Simulation summary

Formula	Symmetry	System	Theory	Remark	Formation enthalpy [eV atom⁻¹]	experiment
CsRbSn₂I₆ (cesium rubidium tin iodide)	#123	-	LDA	-	-1.19	-
ScInN₂ (scandium indium nitride)	#166	-	LDA	-	-1.18	-
Sr2ZrTiO6	Fm-3m	-	PBEsol	-	-3.31	-
LiCaSb (lithium calcium antimonide)	#129	-	WC	-	-0.99	-
Zn6TeS2Se3	C2	-	PBEsol	-	-0.65	-
TaVO₅ (tantalum vanadium oxide)	#31	-	PBE	-	-2.55	-
Ta₂WN₃ (tantalum tungsten nitride)	#143	-	PBEsol	-	-1.02	-
InPbS	R-3m	-	LDA	-	-0.25	-
Cd4SeTe3	I-42m	-	r2SCAN	-	-0.60	-
PbBaPBr	#25	-	PBEsol	-	-0.77	-
Sn₃STe₂	#139	-	PBEsol	-	-0.29	-
PtSb (platinum antimonide)	#194	started as wurtzite	WC	doubtful: it includes the strain energy of another functional's geometry	-0.13	-
ZrSnS₄ (zirconium tin sulfide)	#10	-	r2SCAN+rVV10	doubtful: it includes the strain energy of another functional's geometry	-1.16	-
Sb₄SeS	#156	-	PET-OMAD-S (machine-learned potential)	doubtful: it includes the strain energy of another functional's geometry	-0.11	-
BiNa₂PO₆	#148	-	PBE	-	-1.39	-
Ga₂AlN₃ (gallium aluminum nitride)	#119	-	MACE-MPA-0 (machine-learned potential)	-	-0.83	-
SiSn	#194	-	revTPSS	doubtful: it includes the strain energy of another functional's geometry	0.30	-
AlB₅N₆	#38	-	revPBE	doubtful: it includes the strain energy of another functional's geometry	-1.03	-
Pb₂HgTeO₆	#225	-	PBE	-	-0.81	-
Pb₂ScTaO₆ (lead scandium tantalum oxide)	#38	-	PBEsol	-	-2.41	-
Al-Ta compound AlTa	#156	-	TPSS	doubtful: it includes the strain energy of another functional's geometry	-0.01	AlTa (phase not stated): formation enthalpy -19.2 kcal/mol, or -0.416 eV/atom (298 K)
SiGe	#51	-	PBE	-	0.02	-
Nb-Al compound NbAl₅	#182	-	WC	-	-0.21	-
Sr2HfSnO6	P4/mmm	-	r2SCAN	doubtful: it includes the strain energy of another functional's geometry	-3.12	-